Computed values

When an O vacancy with added N near the interface of orthorhombic HfO2(100) on amorphous SiO2 (0.3 Å into the orthorhombic HfO2 from interface 1) is calculated with HISS (remark: one site in one model; not checked against measurements), the energy required to remove the N atom to a free neutral atom at fixed defect charge 0 is 5.23 eV, the energy required to remove the N atom to a free neutral atom at fixed defect charge -1 is 8.09 eV and the binding energy (positive if bound) relative to a free N atom (Fermi level at the CBM of orthorhombic HfO2) is 7.05 eV.
When O vacancy with added N near the amorphous SiO$_{2}$/amorphous InGaZnO$_{4}$ interface (6.4 Å into the amorphous InGaZnO4 from interface 1) is calculated with r2SCAN (remark: one site in one model; a nearby site is lower; a lower state of another sort isn't counted; a lower structure may be missing; the defect moves or rebonds away from this site; includes a wider rearrangement of the stack; an unsure charge correction; not checked against measurements), the N binding energy with E$_{F}$ at the valence band edge of a-InGaZnO$_{4}$ (free-atom reference, positive = bound) is 6.94 eV.
When an O vacancy with added N near the SiO$_{2}$/Si(001) interface (model 3) (0.3 Å into the Si from interface 1) is calculated with HSE06 (remark: one site in one model; not checked against measurements), the energy required to remove the N atom to a free neutral atom at fixed defect charge 0 is 5.52 eV, the binding energy relative to an isolated N atom with the Fermi level at Si midgap (positive = bound) is 5.71 eV and the energy gained on binding a free nitrogen atom when the Fermi level lies at the conduction band minimum of silicon is 6.28 eV.
We ran HSE06 on O vacancy with added N near the amorphous Al$_{2}$O$_{3}$/amorphous InGa$_{3}$Zn$_{2}$O$_{8}$ interface (5.2 Å into the amorphous Al2O3 from interface 1) (remark: one site in one model; a lower structure may be missing; the defect moves or rebonds away from this site; includes a wider rearrangement of the stack; not checked against measurements) and found that its N binding energy with E$_{F}$ at the valence band edge of a-InGa$_{3}$Zn$_{2}$O$_{8}$ (free-atom reference, positive = bound) is 7.38 eV and its energy required to remove the N atom to a free atom, with the Fermi level at midgap of amorphous InGa$_{3}$Zn$_{2}$O$_{8}$ is 3.09 eV.
When a V_As–N complex near the Al$_{2}$O$_{3}$/cation-terminated In$_{0.5}$Ga$_{0.5}$As(001) interface (2.0 Å into the In0.5Ga0.5As from interface 1, the upper cation-terminated (001) face of In0.5Ga0.5As against Al2O3) is calculated with HISS (remark: one site in one model; includes a wider rearrangement of the stack; not checked against measurements), the energy required to remove the N atom to a free neutral atom at fixed defect charge 0 is 5.32 eV, the nitrogen binding energy referenced to the free atom (Fermi energy at the In$_{0.5}$Ga$_{0.5}$As valence-band maximum, positive if favourable) is 4.41 eV, the binding energy with respect to free atomic nitrogen for a mid-gap Fermi level in In$_{0.5}$Ga$_{0.5}$As (positive means favourable) is 4.82 eV and the energy released on binding a free N atom with the Fermi level at the bottom of the In$_{0.5}$Ga$_{0.5}$As conduction band is 5.23 eV.